Calculated properties

## PbSnLi4S4Se2 in Cm
PBEsol+D3 results
mean electron mass: 0.71 m_e